Calculated properties

[PBEsol] Ag₂GeS₃ (Cmc2₁), biaxial ε∥ = +1.6%, (100) plane: strain energy = 2.708 meV atom⁻¹, direction-averaged in-plane stress σip (positive for tension) = 1.299 GPa
[AM05] AlAgF₆ (R3̄), -2% strain applied along the [0001] axis: strain energy = 0.818 meV atom⁻¹, uniaxial stress (tension positive) = -1.137 GPa
[PET-OMAD-S (machine-learned potential)] 33R-SiC, biaxial ε∥ = +2.4%, (101̄0) plane: strain energy = 18.62 meV atom⁻¹, direction-averaged in-plane stress σip (positive for tension) = 11.57 GPa
[r2SCAN] CdHg₂ZnTe₄ (I4̄), biaxial ε∥ = -0.8%, (001) plane: strain energy = 0.659 meV atom⁻¹, direction-averaged in-plane stress σip (positive for tension) = -0.359 GPa